Task: estimate the optB88-vdW//rev-vdW-DF2 result for the reaction Ni(CH2CHCH2)Cp(g) + 21 O3(g) → Ni(s) + 8 CO2(g) + 21 O2(g) + 5 H2O(g) (remark: this method missed its lab check, putting depositions too far uphill).
Answer: ΔE_elec of reaction -73.55 eV, reaction free energy at 200 °C with each gas at 1 bar -81.30 eV, reaction free energy at 300 °C with each gas at 1 bar -83.01 eV and reaction free energy at 400 °C with each gas at 1 bar -84.67 eV

Task: estimate the rev-vdW-DF2 result for the reaction 2 AlH3(N(CH3)3)(g) + WO2Cl2(g) → W(s) + 2 AlCl(g) + 4/3 N(CH3)3(g) + 2 CO(g) + 6 H2(g) + 1/3 N2(g) (remark: this method missed its lab check, putting depositions too far uphill).
Answer: ΔE_elec of reaction 5.91 eV, reaction free energy at 200 °C with each gas at 1 bar -0.49 eV, reaction free energy at 300 °C with each gas at 1 bar -1.63 eV and reaction free energy at 400 °C with each gas at 1 bar -2.78 eV

Task: estimate the rev-vdW-DF2 result for the reaction Cu(acac)2(g) + 2/7 (CH3)3CNH2(g) → Cu(s) + 2 CH3CHO(g) + 16/7 CH3CCH(g) + 2/7 CO(g) + 2/7 NO(g) + 5/7 O2(g) (acac: acetylacetonate) (remark: this method missed its lab check, putting depositions too far uphill).
Answer: ΔE_elec of reaction 8.99 eV, reaction free energy at 200 °C with each gas at 1 bar 5.04 eV, reaction free energy at 300 °C with each gas at 1 bar 4.32 eV and reaction free energy at 400 °C with each gas at 1 bar 3.59 eV

Q: What does optB88-vdW//rev-vdW-DF2 give for the reaction 5 Ti(CH3)Cl3(g) + 11 Si2H6(g) → Ti5Si3(s) + 15 SiH3Cl(g) + 4 SiH4(g) + 5 CH4(g) (remark: this method missed its lab check, putting depositions too far uphill)?
A: The ΔE_elec of reaction is -3.66 eV, the reaction free energy at 200 °C with each gas at 1 bar is -6.80 eV, the reaction free energy at 300 °C with each gas at 1 bar is -7.50 eV and the reaction free energy at 400 °C with each gas at 1 bar is -8.16 eV.

Q: What does optB88-vdW//rev-vdW-DF2 give for the reaction Cu(acac)2(g) + 3/2 [AlCl3]2(g) + 5/2 H2(g) → CuAl(s) + 2 Al(acac)Cl2(g) + 5 HCl(g) (acac: acetylacetonate) (remark: this method missed its lab check, putting depositions too far uphill)?
A: The ΔE_elec of reaction is 1.17 eV, the reaction free energy at 200 °C with each gas at 1 bar is -0.21 eV, the reaction free energy at 300 °C with each gas at 1 bar is -0.50 eV and the reaction free energy at 400 °C with each gas at 1 bar is -0.78 eV.

Q: What does RPBE//rev-vdW-DF2 give for the reaction 5 MoH2Cp2(g) + 3 SiH4(g) → Mo5Si3(s) + 10 CpH(g) + 6 H2(g) (remark: this method missed its lab check, putting depositions too far uphill)?
A: The ΔE_elec of reaction is -3.67 eV, the reaction free energy at 200 °C with each gas at 1 bar is -9.20 eV, the reaction free energy at 300 °C with each gas at 1 bar is -10.39 eV and the reaction free energy at 400 °C with each gas at 1 bar is -11.56 eV.

Task: estimate the optB88-vdW//rev-vdW-DF2 result for the reaction 178/5 CuAl(s) + Cu(hfac)2(g) → 61/15 Cu9Al4(s) + 4/3 Al2O3(s) + 19/6 Al4C3(s) + 4 AlF3(s) + 1/2 CH4(g) (hfac: hexafluoroacetylacetonate) (remark: this method missed its lab check, putting depositions too far uphill).
Answer: ΔE_elec of reaction -52.23 eV, reaction free energy at 200 °C with each gas at 1 bar -50.59 eV, reaction free energy at 300 °C with each gas at 1 bar -50.17 eV and reaction free energy at 400 °C with each gas at 1 bar -49.80 eV

Task: estimate the r2SCAN+rVV10//rev-vdW-DF2 result for the reaction of MoBr4(g) with 3 SiH3Cl(g) to give MoSi2(s), SiBr4(g), 3 H2(g) and 3 HCl(g) (remark: this method missed its lab check, putting depositions too far uphill).
Answer: ΔE_elec of reaction -1.38 eV, reaction free energy at 200 °C with each gas at 1 bar -2.73 eV, reaction free energy at 300 °C with each gas at 1 bar -2.99 eV and reaction free energy at 400 °C with each gas at 1 bar -3.25 eV

Q: What does RPBE//rev-vdW-DF2 give for the reaction 19/7 Mo5Si3(s) + Mo((CH3)3CN)2(N(CH3)2)2(g) → 18/7 MoSi2(s) + Si3N4(s) + 12 MoC(s) + 15 H2(g) (remark: this method missed its lab check, putting depositions too far uphill)?
A: The ΔE_elec of reaction is 1.77 eV, the reaction free energy at 200 °C with each gas at 1 bar is -8.41 eV, the reaction free energy at 300 °C with each gas at 1 bar is -9.80 eV and the reaction free energy at 400 °C with each gas at 1 bar is -11.25 eV.

Q: What does rev-vdW-DF2 give for the reaction Ti(N(CH3)2)4(g) + 2 SiH3Cl(g) → TiSi2(s) + 2 HN(CH3)2(g) + 2 CH3NCH2(g) + 2 H2(g) + 2 HCl(g) (remark: this method missed its lab check, putting depositions too far uphill)?
A: The ΔE_elec of reaction is 3.62 eV, the reaction free energy at 200 °C with each gas at 1 bar is 0.30 eV, the reaction free energy at 300 °C with each gas at 1 bar is -0.35 eV and the reaction free energy at 400 °C with each gas at 1 bar is -0.99 eV.

Task: estimate the RPBE//rev-vdW-DF2 result for the reaction Zr(N(CH3)2)3Cp(g) + 2 SiH3N(CH3)2(g) → ZrSi2(s) + 5 CH3NCH2(g) + 5/2 C2H4(g) + 3 H2(g) (remark: this method missed its lab check, putting depositions too far uphill).
Answer: ΔE_elec of reaction 5.09 eV, reaction free energy at 200 °C with each gas at 1 bar -0.64 eV, reaction free energy at 300 °C with each gas at 1 bar -1.70 eV and reaction free energy at 400 °C with each gas at 1 bar -2.76 eV

Task: estimate the optB88-vdW//rev-vdW-DF2 result for the reaction Pt(MeCp)(CH3)3(g) + 13 O2(g) → Pt(s) + 9 CO2(g) + 8 H2O(g) (remark: this method missed its lab check, putting depositions too far uphill).
Answer: ΔE_elec of reaction -54.91 eV, reaction free energy at 200 °C with each gas at 1 bar -56.07 eV, reaction free energy at 300 °C with each gas at 1 bar -56.39 eV and reaction free energy at 400 °C with each gas at 1 bar -56.71 eV

Task: estimate the RPBE//rev-vdW-DF2 result for the overall deposition reaction Ni(CO)4(g) + 9 AlH(CH3)2(g) → NiAl3(s) + 6 Al(CH3)3(g) + 4 CO(g) + 9/2 H2(g) (remark: this method missed its lab check, putting depositions too far uphill).
Answer: ΔE_elec of reaction -2.65 eV, reaction free energy at 200 °C with each gas at 1 bar -4.52 eV, reaction free energy at 300 °C with each gas at 1 bar -4.92 eV and reaction free energy at 400 °C with each gas at 1 bar -5.30 eV

Q: What does rev-vdW-DF2 give for the reaction 3 Al(N(CH3)2)3(g) + 2 NiCp(NO)(g) + 9/2 H2(g) → Ni2Al3(s) + 2 CpH(g) + 3 HN(CH3)2(g) + 6 CH3NCH2(g) + 2 NH3(g) + 2 H2O(g) (remark: this method missed its lab check, putting depositions too far uphill)?
A: The ΔE_elec of reaction is -0.11 eV, the reaction free energy at 200 °C with each gas at 1 bar is -4.73 eV, the reaction free energy at 300 °C with each gas at 1 bar is -5.74 eV and the reaction free energy at 400 °C with each gas at 1 bar is -6.73 eV.

Q: What does rev-vdW-DF2 give for the reaction Mo(PhEt)2(g) + 32 H2O(g) → Mo(s) + 16 CO2(g) + 42 H2(g) (PhEt: ethylbenzene) (remark: this method missed its lab check, putting depositions too far uphill)?
A: The ΔE_elec of reaction is 15.38 eV, the reaction free energy at 200 °C with each gas at 1 bar is -4.85 eV, the reaction free energy at 300 °C with each gas at 1 bar is -7.52 eV and the reaction free energy at 400 °C with each gas at 1 bar is -10.31 eV.

Q: What does r2SCAN+rVV10//rev-vdW-DF2 give for the reaction Ti(CH3CH(CH3)O)4(g) + Al(C2H5)3(g) → TiAl(s) + 15/4 CH3CH(CH3)OH(g) + 1/4 CH3CHCH2(g) + 23/8 C2H4(g) + 1/4 CO(g) (remark: this method missed its lab check, putting depositions too far uphill)?
A: The ΔE_elec of reaction is 7.12 eV, the reaction free energy at 200 °C with each gas at 1 bar is 3.36 eV, the reaction free energy at 300 °C with each gas at 1 bar is 2.63 eV and the reaction free energy at 400 °C with each gas at 1 bar is 1.92 eV.

Q: What does optB88-vdW//rev-vdW-DF2 give for the deposition of NiSi2(s) from Ni(CH2CHCH2)2(g) and 14/15 Si3H8(g), releasing 4/5 SiH3CH2CHCH2(g), 9/5 C2H4(g) and 29/15 H2(g) (remark: this method missed its lab check, putting depositions too far uphill)?
A: The ΔE_elec of reaction is -1.99 eV, the reaction free energy at 200 °C with each gas at 1 bar is -3.47 eV, the reaction free energy at 300 °C with each gas at 1 bar is -3.77 eV and the reaction free energy at 400 °C with each gas at 1 bar is -4.06 eV.